InSc4N2S in P-6m2 | HSE06 (remark: doubtful: it includes the strain energy of another functional's geometry) | heat of formation -1.7 eV per atom
V3Si in Pm-3m | HSE06 (remark: doubtful: it includes the strain energy of another functional's geometry) | heat of formation -0.4 eV per atom [expt.: V3Si (cubic, Pm-3n): formation enthalpy = -154.9 kJ/mol, or -0.4014 eV/atom]
Ga4GeP2Se in I-42m | r2SCAN | atomic volume 22 A^3/atom
Cd2Hg2ZnSe5 in R3m, +2.4% biaxial strain in the (10-10) plane, other dimensions held | PET-OMat-S (machine-learned potential) (remark: without LO-TO splitting) | ω_max(Γ) 189 cm^-1
MgTe in F-43m, +0.8% biaxial strain parallel to (001) | PET-OMat-S (machine-learned potential) | energy difference ΔE with respect to the unstrained lattice 0.325 meV per atom | mean in-plane normal stress in the tension-positive convention 0.190 GPa
Mg2ScAl3O8 in R-3m | PBEsol | bulk modulus B 179 GPa
ZnSrBaN2 in I4mm | PBEsol (remark: without LO-TO splitting) | ω_max(Γ) 658 cm^-1
Al2AuNi in R3m | PET-OMat-S (machine-learned potential) | elastic modulus C44 47.39 GPa | Poisson's ratio (Hill) 0.392 | polycrystalline longitudinal elastic wave velocity v_l 4.274 km s⁻¹ | polycrystalline transverse sound velocity 1.799 km s⁻¹ | Debye temperature (elastic) 244.8 K